DFT results

Q: What does PET-MAD-S 1.6 (machine-learned potential) give for Cd5SSe2Te2(0 1 0) in Cm (8.8 Å slab)?
A: The surface energy is 0.32 J m-2.